Simulation summary

At the ωB97X-D3(BJ) level, gaseous PdCl2(cod)⁻ (doublet, rearranged, anion of: dichloro(1,5-cyclooctadiene)palladium) shows a Hirshfeld charge on the Pd atom of 0.49 e, a least positive Hirshfeld charge on one Cl atom of -0.62 e, a most positive Hirshfeld charge on one Cl atom of -0.57 e, a Hirshfeld spin population on the Pd atom of 0.78, a lowest Hirshfeld spin population on one Cl atom of 0.06 and a highest Hirshfeld spin population on one Cl atom of 0.07.